According to r2SCAN+rVV10 shifted to the HSE06 gap, Ba2KBr5 [Immm, #71] has a n∞ of 1.74, an electronic dielectric constant of 3.04, a refractive index n (λ = 589 nm) of 1.78, a long-wavelength birefringence of 0.036, a Δn(589 nm) of 0.040 and an Abbe value of 32. At the DFT (r2SCAN) level, RhFe3Ti4 [P4/mmm, #123] shows a dNN(Ti–Fe) of 2.54 angstrom and a dNN(Ti–Rh) of 2.68 angstrom. At the DFT (r2SCAN) level, Zn2NCl [Pna2_1, #33] shows an average electron effective mass of 0.29 m₀. According to hybrid DFT (HSE06), Na2MoReO6 [P21/c] has a max. abs. magnetic moment per Mo atom (within atomic spheres) of 1.08 μB.